First-principles data

At the r2SCAN+rVV10 level, CaIn6Bi2 (C2/m) shows an absorption of a small sphere in water (400 to 700 nm) of 11 μm²/μm³ and an absorption of a small sphere in water (700 to 1350 nm) of 2.7 μm²/μm³.

At the r²SCAN level, SrPdGa4 (Cmcm) shows an absorption of a small sphere in water (400 to 700 nm) of 15 μm²/μm³ and an absorption of a small sphere in water (700 to 1350 nm) of 3.2 μm²/μm³.

At the r²SCAN level, CaMg2Au4Ga (R-3m) shows an absorption of a small sphere in water (400 to 700 nm) of 13 μm²/μm³ and an absorption of a small sphere in water (700 to 1350 nm) of 3.7 μm²/μm³.

At the r²SCAN level, Ta2NiPd6 (P42/mnm) shows an absorption of a small sphere in water (400 to 700 nm) of 9.4 μm²/μm³ and an absorption of a small sphere in water (700 to 1350 nm) of 3.9 μm²/μm³.

At the r2SCAN+rVV10 level, Ag5AuTe6 (C2/m) shows an absorption of a small sphere in water (400 to 700 nm) of 31 μm²/μm³ and an absorption of a small sphere in water (700 to 1350 nm) of 2.6 μm²/μm³.

According to r²SCAN, Ni2CuZn (P4/mmm) has an absorption of a small sphere in water (400 to 700 nm) of 21 μm²/μm³ and an absorption of a small sphere in water (700 to 1350 nm) of 4.5 μm²/μm³.

According to r²SCAN, FeRh2Cu (Fm-3m) has an absorption of a small sphere in water (400 to 700 nm) of 11 μm²/μm³ and an absorption of a small sphere in water (700 to 1350 nm) of 3.4 μm²/μm³.

According to r²SCAN, Zr4RhPd (P4/mcc) has an absorption of a small sphere in water (400 to 700 nm) of 16 μm²/μm³ and an absorption of a small sphere in water (700 to 1350 nm) of 4.1 μm²/μm³.

According to r²SCAN, NiRhSn4 (P4/mmm) has an absorption of a small sphere in water (400 to 700 nm) of 15 μm²/μm³ and an absorption of a small sphere in water (700 to 1350 nm) of 6.0 μm²/μm³.

According to r²SCAN, Zr5NbRu4 (P4/mmm) has an absorption of a small sphere in water (400 to 700 nm) of 12 μm²/μm³ and an absorption of a small sphere in water (700 to 1350 nm) of 4.6 μm²/μm³.

According to r²SCAN, Ag2Zn (P-62m) has an absorption of a small sphere in water (400 to 700 nm) of 14 μm²/μm³ and an absorption of a small sphere in water (700 to 1350 nm) of 3.2 μm²/μm³.

According to r²SCAN, SrYIn4O8 (R3m) has an absorption of a small sphere in water (400 to 700 nm) of 5.7 μm²/μm³ and an absorption of a small sphere in water (700 to 1350 nm) of 9.8 μm²/μm³.